Task: estimate the DFT-r2SCAN result for a neutral Va$_{\mathrm{Se}}$ center in tetragonal AsLa$_{2}$Se (I4$_{1}$/amd) (32-atom cell, from the pure elements).
Answer: ΔE$_{f}$ 5.2 eV